First-principles data

We ran SevenNet-0 (machine-learned potential) on Pb2TiNbO6 in P4/mmm, #123 and found that its B0 is 167 GPa.
When HfMoSi in P3m1 is calculated with PET-OMAD-S (machine-learned potential), the B0 is 147 GPa.
We ran rev-vdW-DF2 on w-aluminum nitride and found that its B0 is 198 GPa. When it is measured, the bulk modulus is 210 GPa (wurtzite, 300 K).
We ran PET-OMAD-S (machine-learned potential) on Ti4ZnSnN2 in P-6m2, #187 and found that its B0 is 140 GPa.